Compound	Space group	Case	Theory	Electronic density of states near the Fermi level (within about 0.2 eV) [states/eV per atom]
GeNiSi	F-43m	(110) surface, 9.9 Å film	AM05	0.348